crystal, space group, method, "E_mix (ref. Sn5Ge11 and Si5Ge11, both Pm) [meV per atom]"
ordered Sn0.0625Si0.25Ge0.6875, Pm, DFT-PBEsol, 10.95